Calculated properties

formula; space group; functional; remark; result
Mg3TeO6; R3; r²SCAN; -; elastic constant C15 0.3 GPa
CuPdF5; Immm; PBEsol+U; "has imaginary modes; without LO-TO splitting"; highest Γ-point phonon frequency 761 1/cm